DFT results

formula; case; theory; remark; quadrupole coupling C_Q of ¹⁷O [MHz]
amorphous InGaZnO₄; "O atom (bonded to 1 In and 2 Ga; 2.92 Å from the defect) at an O vacancy holding one H (charge -1; as H on metal; the missing O was bonded to 1 In, 1 Ga and 1 Zn; nearest metals In at 1.9 Å, Ga at 2.1 Å, Zn at 2.1 Å, Ga at 2.8 Å and Ga at 3.2 Å)"; HSE06 on r2SCAN geometries; "such values missed their lab check; a learned potential made the glass; it may ionize in a larger cell; metals trap two of the electrons, and in HSE06 such forms are almost never as stable as charge +1"; 5.18